Task: estimate the r2SCAN meta-GGA result for BaFeLaO₄ (I4mm).
Answer: mean atomic volume 15 Å³ per atom

Task: estimate the DFT (PBEsol) result for CoNi5 (P-6m2).
Answer: mean atomic volume 10 Å³ per atom

Task: estimate the r2SCAN meta-GGA result for Ca₂SrZn (P4mm).
Answer: mean atomic volume 36 Å³ per atom

Q: What does SOGGA give for Hf₅Te (C2/m)?
A: The mean atomic volume is 21 Å³ per atom.

Task: estimate the DFT (PBEsol) result for TiNbZn2 (P4/mmm) (-2% uniaxial strain along [100]).
Answer: mean atomic volume 15 Å³ per atom

Q: What does r2SCAN meta-GGA give for In2Ga2PAs3 (R3m) (at 1 GPa)?
A: The mean atomic volume is 25 Å³ per atom.

Q: What does DFT-LDA give for CaLaNiRu (Amm2)?
A: The mean atomic volume is 21 Å³ per atom.

Task: estimate the TM result for MgPb₂SSe₂ (P-3m1).
Answer: mean atomic volume 25 Å³ per atom

Q: What does r2SCAN meta-GGA give for Rh8PdPt (P4/m)?
A: The mean atomic volume is 14 Å³ per atom.

Task: estimate the r²SCAN+D4 result for Ca₂Ga₄Sr (Immm) (+2.4% biaxial strain in the (001) plane).
Answer: mean atomic volume 27 Å³ per atom

Q: What does DFT-LDA give for MgS₂Sc (R-3m)?
A: The mean atomic volume is 17 Å³ per atom.

Q: What does r2SCAN meta-GGA give for Ge₂Rh (Pnnm)?
A: The mean atomic volume is 17 Å³ per atom.

Task: estimate the HSE06 hybrid DFT result for Pd₃Se₂ (R32).
Answer: mean atomic volume 19 Å³ per atom

Task: estimate the DFT (PBEsol) result for Pb₂Si (Imma).
Answer: mean atomic volume 32 Å³ per atom

Task: estimate the DFT (PBEsol) result for Cd₄HgSeTe₄ (I-4) (-2.4% uniaxial strain along [110]).
Answer: mean atomic volume 33 Å³ per atom

Task: estimate the r2SCAN meta-GGA result for Te₄V (P4/mcc).
Answer: mean atomic volume 29 Å³ per atom

Q: What does r2SCAN meta-GGA give for AlNb₂W₃ (P2/m)?
A: The mean atomic volume is 16 Å³ per atom.

Q: What does r2SCAN meta-GGA give for A15 GaV₃?
A: The mean atomic volume is 13 Å³ per atom.

Q: What does r²SCAN+D3(BJ)-ATM+SOC give for Cs2SnBr4I2 (I4/mmm)?
A: The mean atomic volume is 39 Å³ per atom.

Q: What does SG4 give for Ca₃HfSb₆Zr₂ (Cm)?
A: The mean atomic volume is 27 Å³ per atom.

Q: What does DFT (PBEsol) give for Nb₇Ta₂ (C2/m)?
A: The mean atomic volume is 18 Å³ per atom.

Task: estimate the BEEF-vdW result for PdPt₂Sc (P4/mmm).
Answer: mean atomic volume 16 Å³ per atom

Q: What does HSE12s give for Ga₄InSb₅ (R3m) (at 4.5 GPa)?
A: The mean atomic volume is 28 Å³ per atom.

Task: estimate the DFT-LDA result for NaGaGe (P63/mmc).
Answer: mean atomic volume 22 Å³ per atom